[DFT-r2SCAN] LaMg2In (Fm-3m, No. 225): calculated band gap = 0.00 eV